Simulation summary

N diffusion along the coincidence interface of Rh(111) with TiN(001), 16:11 coincidence cell, rotation angle 4.3°, TiN strained by 2.4% and -0.8% by PBEsol (remark: the same calculation in r2SCAN missed its lab check; an idealized interface) => activation energy including any defect formation (along [-101]) 1.25 eV, activation energy including any defect formation (along [1-21]) 1.25 eV, activation energy in the easiest direction minus the bulk's -0.15 eV, activation energy in the easiest direction minus the bulk's, plus the segregation energy -1.26 eV
aqueous [Cd(C6H6O7)(H2O)3], octahedral, singlet, ligand bound by 1 alcohol OH and 2 carboxyl O, protonated at carboxyl O and coordinated alcohol O; ligand, in any protonation state: citrate by ωB97M-V/SMD//B3LYP-D4 with 12 explicit outer waters => total intrinsic atomic orbital charge on the outer waters 0.16 e
amorphous In-Ga-Zn oxide (In:Ga:Zn = 1:1:4), Zn atom (bonded to 4 O; 3.68 Å from the defect) (the higher in coupling of 2 such) at interstitial H (charge +1; as a hydroxyl; nearest metals Zn at 2.4 Å, Zn at 2.5 Å, Zn at 2.5 Å, Zn at 2.7 Å and In at 3.2 Å) by r2SCAN (remark: such values missed their lab check; a learned potential made the glass) => quadrupole coupling C_Q of ⁶⁷Zn 14.6 MHz, field-gradient asymmetry η 0.79
initially bare cubic TaN(100), then modified (added Cl: 2.6 per nm²), recoil ejection of Cl from the surface, outermost Cl atom with 1 Cl-Ta bond to the surface, 4.657 eV recoil along the outward surface normal, 0.77 nm² cell, 0 K, single trajectory by r2SCAN molecular dynamics (remark: the fragment may still share charge with the slab where its flight was stopped) => rise of the Cl (at 10.4 fs) 0.51 Å, rise of the Cl (at 22.91 fs) 1.04 Å, rise of the Cl (at 37.71 fs) 1.57 Å, rise of the Cl (at 51.62 fs) 2.01 Å, rise of the Cl (at 71.27 fs) 2.56 Å
β-Si3N4, V(N)-Al(Si) pair, q = -1, point group Cs by HSE06 at r2SCAN's lattice => mean distance from Al to 3 N neighbours (for the defect's Al) 1.883 Å
amorphous multicomponent oxide with In, Ga and Zn cations in a mole ratio of 5:1:3, O atom (neighbours In at 2.06 Å (which has 4 O), In at 2.21 Å (6 O), In at 2.24 Å (5 O), In at 2.25 Å (6 O); 2.52 Å from the defect) at an O vacancy (charge +2; the missing O was bonded to 3 In and 1 Zn; nearest metals Zn at 2.2 Å, In at 2.4 Å, In at 2.5 Å, In at 2.6 Å and In at 3.0 Å) by r2SCAN with a full core hole (remark: such values missed their lab check; a learned potential made the glass) => shift of the onset of the O K-edge absorption (relative to the same atom without the defect) -0.10 eV, shift of the centroid of the O K-edge absorption (relative to the same atom without the defect) 0.19 eV
HfZrO4 (Pc), F on O's site next to Y on Hf's site, polar orthorhombic phase, Hf and Zr in alternate (001) planes, charge -1, spin 1/2, on the O site with 1 Hf and 2 Zr at a mean 2.11 Å, about C1 symmetry, nucleus: Hf with 7 O at 2.05 to 2.25 Å, 3.23 Å from the atom with the most spin by r2SCAN on HSE06 geometries (remark: this charge is never the stable one) => net spin on the atom (in its Voronoi cell) 0.091 electrons
ordered Ga0.75Al0.25P (#215), point defect Co(Al), chemically ordered alloy by DD-RSH-CAM (remark: this method missed its lab check on levels) => zero phonon line (electron capture at charge 0) 2.13 eV, relaxation energy (electron capture at charge 0) 0.13 eV, mean phonon energy (electron capture at charge 0) 32 meV, lower bound on the Huang Rhys factor (electron capture at charge 0) 4.0, classical barrier to nonradiative capture (electron capture at charge 0) 7.64 eV, emission peak if radiative (electron capture at charge 0) 2.00 eV